Q: What does HSE06 give for Ca2CoBiO6 in C2/m?
A: The calculated minimum vertical band gap is 2.095 eV.

Task: estimate the PBEsol result for Ba2Sc3GaO8 in P3.
Answer: V/N 17.5 Å3/atom